Computed values

- lanthanum rhodium phosphide (LaRhP) (I4₁md, No. 109), (110) face, 5.8-Å-thick slab: r2SCAN density of states within about 0.2 eV of the Fermi energy 0.579 states/eV per atom
- intermetallic Mn₅Ir (P6̄2m, No. 189), (101̄0) face, 3.8-Å-thick slab: LDA (remark: doubtful) density of states within about 0.2 eV of the Fermi energy 1.431 states/eV per atom, spin polarization P close to the Fermi level 33.59 %, largest on-site spin moment 1.921 Bohr magnetons
- tantalum aluminum carbide (Ta₂AlC) (R3m, No. 160), (112̄0) face, 6.1-Å-thick slab: PBEsol density of states within about 0.2 eV of the Fermi energy 0.618 states/eV per atom
- intermetallic Rh₂NiAl₄ (R3̄m, No. 166), (101̄1) face, 14.1-Å-thick slab: HSE06 density of states within about 0.2 eV of the Fermi energy 0.262 states/eV per atom
- IrCo2NiGa4 (R-3m), (11-20) surface, 6.2 Å film: PBEsol density of states within about 0.2 eV of the Fermi energy 0.626 states/eV per atom, spin polarization P close to the Fermi level 2.83 %, largest on-site spin moment 0.400 Bohr magnetons
- calcium nickel germanide (Ca₂Ni₂Ge) (C2/c, No. 15), (010) face, 11.0-Å-thick slab: PBEsol density of states within about 0.2 eV of the Fermi energy 0.597 states/eV per atom
- AsSc₂Te (R3̄m, No. 166), (112̄0) face, 13.8-Å-thick slab: MS-B86bl density of states within about 0.2 eV of the Fermi energy 0.492 states/eV per atom
- platinum palladium telluride (Pt₂PdTe₆) (P3̄1m, No. 162), (101̄0) face, 12.1-Å-thick slab: TM density of states within about 0.2 eV of the Fermi energy 0.472 states/eV per atom
- C₂TeY₄ (R3̄m, No. 166), (112̄0) face, 9.2-Å-thick slab: HSE06 density of states within about 0.2 eV of the Fermi energy 0.263 states/eV per atom
- intermetallic Mg₅Ni (P4/mmm, No. 123), (110) face, 8.8-Å-thick slab: HSE06 density of states within about 0.2 eV of the Fermi energy 0.432 states/eV per atom
- Pt4Cu3 (I4/mmm), (100) surface, 5.4 Å film: PBEsol density of states within about 0.2 eV of the Fermi energy 1.033 states/eV per atom
- CrB-type molybdenum monoboride, (100) face, 6.3-Å-thick slab: PBEsol density of states within about 0.2 eV of the Fermi energy 0.712 states/eV per atom
- strontium phosphide (Sr₂P) (R3̄m, No. 166), (112̄0) face, 8.9-Å-thick slab: PBEsol density of states within about 0.2 eV of the Fermi energy 0.367 states/eV per atom
- TiNi4Al5 (P4/mmm), (110) surface, 4.0 Å film: r²SCAN+rVV10 density of states within about 0.2 eV of the Fermi energy 0.550 states/eV per atom, spin polarization P close to the Fermi level 9.45 %, largest on-site spin moment 0.802 Bohr magnetons
- intermetallic V₃Mo (Fm3̄m, No. 225), (110) face, 6.4-Å-thick slab: HSE06 density of states within about 0.2 eV of the Fermi energy 0.916 states/eV per atom
- tantalum molybdenum nitride (TaMoN₂) (P3̄m1, No. 164): r2SCAN density of states within about 0.2 eV of the Fermi energy 0.390 states/eV per atom, ⟨v_F⟩ 6.239 10⁵ m/s